{"compound": "W_Ge-doped rutile-type GeO2 (P42/mnm) at 6.25% Ge-site occupancy (2.2×10^21 cm^-3)", "system": "periodic array of neutral dopants, at the undoped r2SCAN lattice, site symmetry mmm", "method": "DFT (r2SCAN)", "remark": "not checked against measurements; another form is close in energy, and other methods may prefer it", "average linear lattice expansion if the cell were free to relax [%]": 0.595, "lattice strain Δc/c₀ at zero stress [%]": 0.930, "lattice strain perpendicular to the c axis upon cell relaxation [%]": 0.427, "doping-induced linear strain coefficient β (ε = βN) [Å^3]": 2.66, "computed bandgap shift caused solely by the dopants' lattice strain [eV]": -0.270}
{"compound": "monoclinic (P21/c) Hf0.5Zr0.5O2 with Sc on 3.12% of the cation sites and H on 1.56% of the anion sites", "system": "stress-free, one quasi-random Zr16Hf15ScO63H cell", "method": "DFT (LDA)", "remark": "not checked against measurements", "short lattice constant of the pseudocubic cell [Å]": 5.070, "length of the middle pseudocubic axis [Å]": 5.155, "longest cell edge in the pseudocubic setting [Å]": 5.229}
{"compound": "orthorhombic MoN (molybdenum mononitride)", "space_group": "Pnma, No. 62", "system": "Cd interstitial defect", "method": "PBEsol on r²SCAN geometries", "remark": "not checked against measurements; the perfect host can distort, which makes this less sure; it pushes an atom of Mo off its site", "Cd defect formation energy (reference: elemental bulk Cd) [eV]": 11.26}
{"compound": "Ga dangling bond with three N back-bonds and added OH near the Si3N4 interface on the polar faces of Al0.25Ga0.75N", "system": "0.6 Å from interface 1 on the Al0.25Ga0.75N side, metal-face Al0.25Ga0.75N(0001) in contact with Si3N4", "method": "hybrid DFT (HSE06)", "remark": "one site in one model; the passivant also bonds to other atoms; its depth differs with its charge", "total spin moment in charge state +1 [μB]": 1, "Hirshfeld spin on the main spin-bearing atom, N, q = +1 [μB]": 0.45}
{"compound": "bare Si(100) in the p(2×2) buckled-dimer reconstruction", "system": "Cl atom (in Cl3W; bonded to W) of reacted WCl5 (split into Cl3W (on Si) and 2 × Cl (on Si)), surface coverage 0.85 nm⁻²", "method": "r²SCAN on r²SCAN+rVV10 geometries", "remark": "other products may be lower", "ground-state partial charge on Cl from Bader analysis [e]": -0.49}
{"compound": "bare Ru(0001)", "system": "surface Ru atom (bonded to H and 9 Ru; level with the adsorbate-free surface's top heavy atom; one of 3 alike) beside intact adsorbed Hf(OtBu)4, coverage 0.63 per nm²", "method": "PBEsol ΔSCF on r²SCAN+rVV10 geometries", "remark": "its lab check passed, but had no case like this", "Ru 3d5/2 core-level binding energy (CLBE, Fermi-level reference, aligned to one measured peak) [eV]": 279.66, "Ru 3d5/2 BE shift from the substrate signal [eV]": -0.33}
{"compound": "(101) face of α-cristobalite (SiO2) bearing 4.9 single silanols (≡Si–OH) per square nanometre", "system": "reaction Mg-O-H* + ZnEt2 → Mg-O-ZnEt* + C2H6 (next cycle's ligand exchange; following O-H* + MgCp2 → O-Mg(C5H5)* + CpH and then O-Mg(C5H5)* + H2O → O-Mg(OH)* + CpH; the grafted Mg is bonded to two O and one OH of the surface), simulation box cross-sectional area: 1.63 nm2", "method": "rev-vdW-DF2//r²SCAN+rVV10", "remark": "not checked against measurements; includes a rearrangement of the surface; other bonds change too; the starting surface has a lower form", "reactant adsorption energy (negative if bound) [eV]": -0.82}
{"compound": "adsorbate-free monoclinic HfO2(-111)", "system": "one impact of a neutral 50 eV Ar atom, impact at θ_i = 30°, aimed 1.97 Å off O lying 1.0 Å below the top and 0.48 Å off Hf lying 1.5 Å below the top, slab held at 0 K", "method": "r²SCAN molecular dynamics", "remark": "one trajectory, not a mean", "Ar projectile depth at deepest penetration (from the topmost host atom, positive downward) [Å]": 0.11, "r_min(projectile–Hf) over the trajectory [Å]": 1.42, "r_min(projectile–O) over the trajectory [Å]": 1.96, "highest single-atom oxygen recoil energy in the target [eV]": 2.01, "highest single-atom hafnium recoil energy in the target [eV]": 17.78}
{"compound": "As(Ga)3 dangling-bond defect near the GaAs(110)/HfO2 interface", "system": "1.2 Å into the GaAs from interface 2, the lower (110) face of GaAs against HfO2, total charge 0, reaction: As• + NH3 → As-NH2 + H", "method": "DFT (r2SCAN)", "remark": "one path at one site in one model; the released atom ends up bonded, not free; the climb out of an intermediate well exceeds this barrier; more than one step, with one saddle converged; not checked against measurements", "reverse barrier [eV]": 0.35}
{"compound": "2D Ga2O3 monolayer of the α-In2Se3 structure type", "system": "relaxation started from the polar configuration with the tetrahedral metal site below the octahedral one", "method": "DFT (LDA)", "remark": "not checked against measurements", "VBM relative to the vacuum level above [eV]": -8.869, "conduction band edge with respect to the vacuum level above the slab [eV]": -7.407}
{"compound": "slab of Si0.5Ge0.5(100)-(2×1) with one Cl at each end of every surface dimer", "system": "one impact of a neutral 35 eV Ar atom, perpendicular impact 0.1 Å from the topmost atom (Cl), trajectory 0.10 Å from Cl at +2.0 Å relative to the top and 0.75 Å from Ge at the top, substrate T = 0 K, depth referenced to the highest host atom, negative values above it", "method": "r²SCAN molecular dynamics", "remark": "one trajectory, not a mean", "depth of the incident particle at 53.5 fs [Å]": -3.48, "depth of the incident particle at 75.4 fs [Å]": -3.98, "depth of the incident particle at 99.5 fs [Å]": -4.53, "depth of the incident particle at 123.8 fs [Å]": -5.08}
{"compound": "β-ZrF4(100) with one additional formula unit of ZrF4", "system": "reaction Zr* + en(g) → Zr(en)* (en = ethylenediamine) at the added Zr atom (originally bonded to 6 F), periodic surface cell, 1.54 nm² in area", "method": "RPBE//r²SCAN+rVV10", "remark": "not checked against measurements", "energy change on ligand uptake [eV]": -1.58}
{"compound": "cubic Y2O3", "space_group": "Ia-3", "system": "Ge on Y's site next to Zr on Y's site, charge +1, spin 1/2, on the Y site with 6 O at a mean 2.28 Å and the Y site with 6 O at a mean 2.28 Å, about C1 symmetry, nucleus: O with 1 Ge at 1.85 Å and 3 Y at 2.34 to 2.52 Å, 1.85 Å from the atom with the most spin", "method": "hybrid DFT (HSE06)", "remark": "this charge is never the stable one", "principal component of A(¹⁷O) with the smallest absolute value [MHz]": -36.3, "intermediate-magnitude principal value of the ¹⁷O hyperfine tensor [MHz]": -36.4, "largest-magnitude principal value of the ¹⁷O hyperfine tensor [MHz]": -75.8, "core-polarization contribution to the ¹⁷O isotropic hyperfine coupling constant [MHz]": 9.99}
{"compound": "reaction Mo((CH3)3CN)2(N(CH3)2)2* → Mo((CH3)3CN)2(N(CH3)2)* + N(CH3)2* on Mo(321) precovered with 3.0 N(CH3)2 per nm²", "system": "slab area 1.67 × 10⁻¹⁴ cm² per cell", "method": "rev-vdW-DF2", "remark": "this method missed its lab check on clean surfaces' barriers; any barrier to entering the layer is left out", "apparent activation barrier, referenced to the gas-phase reactant [eV]": 0.42}
{"compound": "bond cleavage in Si3H8* yielding SiH3SiH2SiH2* and H* on the Co/Si-terminated (100) facet of CoSi decorated with Si adatoms at 13.7 nm⁻²", "system": "slab area 1.17 × 10⁻¹⁴ cm² per cell", "method": "RPBE//rev-vdW-DF2", "remark": "it binds differently on the clean surface; the clean surface's value is doubtful", "ΔE_a,app (covered − clean), with gas-phase reference states [eV]": 3.06}
{"compound": "α-alumina", "system": "C-Si pair (C_O–Si_Al), charge +1, spin 1, about C1 symmetry, nucleus: O with 4 Al at 1.86 to 1.99 Å, 2.68 Å from the atom with the most spin", "method": "PBEsol on HSE06 geometries", "isotropic hyperfine parameter a for ¹⁷O [MHz]": -11.1, "axial component of the ¹⁷O hyperfine tensor, (A∥ − A_iso)/2 [MHz]": -3.85, "eQV_zz/h at the ¹⁷O nucleus [MHz]": 2.02, "local spin population from Voronoi analysis [electrons]": 0.048}
{"compound": "amorphous In-Ga-Zn-O (In:Ga:Zn = 2:3:1)", "system": "O atom (neighbours Ga at 1.92 Å (which has 4 O), Ga at 1.93 Å (4 O), Zn at 2.22 Å (4 O), Zn at 2.25 Å (4 O); 1.72 Å from the defect) at an O vacancy (charge +2; the missing O was bonded to 2 Ga and 1 Zn; nearest metals Ga at 2.0 Å, Zn at 2.1 Å, Zn at 2.7 Å, Ga at 3.2 Å and Ga at 3.2 Å)", "method": "LAK on r²SCAN geometries", "remark": "such values missed their lab check; a learned potential made the glass; includes a lasting rearrangement of the glass", "nuclear quadrupole coupling constant C_Q of ¹⁷O [MHz]": 3.09, "asymmetry parameter of the nuclear quadrupole interaction": 0.37}
{"compound": "amorphous InZnO_x (In/Zn = 1/5)", "system": "Zn atom (neighbours O at 1.90, 1.92 and 2.12 Å; H at 1.73 Å; nearest metal In at 2.77 Å; 1.73 Å from the defect) at an O vacancy holding one H (charge -1; as H on metal; the missing O was bonded to 1 In and 3 Zn; nearest metals Zn at 1.7 Å, Zn at 1.9 Å, In at 2.1 Å, Zn at 2.6 Å and Zn at 2.9 Å)", "method": "LAK on r²SCAN geometries", "remark": "such values missed their lab check; a learned potential made the glass; it may ionize in a larger cell; metals trap two of the electrons, and in HSE06 such forms are almost never as stable as charge +1", "zinc-67 quadrupolar coupling C_Q [MHz]": -26.7, "asymmetry parameter of the nuclear quadrupole interaction": 0.64}
{"compound": "interstitial H near the interface of amorphous SiO2 on β-Ga2O3(-201)", "system": "0.1 Å into the β-Ga2O3 from interface 2, bonded to 1 O at charge +1, bonded to 1 Ga at charge -1", "method": "hybrid DFT (HSE06)", "remark": "one site in one model; the H stays a proton, with its electrons on the stack's own atoms", "total spin moment in charge state 0 [μB]": 1, "shortest interatomic distance from the H atom to a bonded neighbour, O, charge state 0 [Å]": 0.979, "intrinsic atomic orbital charge, H atom, q = 0 [e]": 0.39, "Hirshfeld spin on the main spin-bearing atom, Ga, q = 0 [μB]": 0.53}
{"compound": "cubic TaC (tantalum carbide)", "space_group": "Fm-3m, No. 225", "system": "vacancy-mediated Sc diffusion, substituting for Ta, as a complex with a vacant Ta site", "method": "PBEsol on r²SCAN geometries", "remark": "not checked against measurements", "E_b(solute–vacancy), with E_b > 0 for attraction [eV]": -0.10}
{"compound": "periclase (magnesium oxide)", "system": "Ag dopant on a Mg site, total magnetization (μB): 2 for q = +1, 1 for q = 0", "method": "DFT (r2SCAN)", "remark": "such barriers missed their lab check, and real ones can be far lower", "Marcus-theory energy barrier to hole capture, initial charge 0 [eV]": 0.00}
{"compound": "antiparallel bilayer of H-WTe2 on PtS2 in AbC CbC stacking", "system": "atomic planes listed from the bottom, A/B/C for anions, layers strained to share one in-plane unit cell", "method": "r²SCAN+rVV10", "remark": "not checked against measurements", "energy relative to AbC AcA stacking [meV per unit cell]": 101.80, "vertical distance between the nearest atomic planes of adjacent layers [Å]": 3.974, "potential step ΔV (upper minus lower vacuum) [mV]": 132.2}
{"compound": "gaseous SiMe3Et", "system": "name: ethyltrimethylsilane", "method": "binary-encounter-Bethe (BEB) theory on G0W0 levels//ωB97X-D3(BJ)", "remark": "not checked against measurements", "electron-impact TICS at 12 eV [Å²]": 0.500, "electron-impact TICS at 15 eV [Å²]": 2.38, "electron-impact TICS at 20 eV [Å²]": 7.11, "electron-impact TICS at 30 eV [Å²]": 13.7, "electron-impact TICS at 50 eV [Å²]": 18.6, "electron-impact TICS at 70 eV [Å²]": 19.4}
{"compound": "bare Al(111)", "system": "reaction ZnEt* → Zn* + Et* (further dissociation; following ZnEt2 → ZnEt* + Et*; the grafted Zn is bonded to three Al of the surface), 1.10 nm² cell", "method": "r²SCAN+rVV10", "remark": "not checked against measurements", "activation energy E_a [eV]": 0.71, "reverse barrier [eV]": 0.31}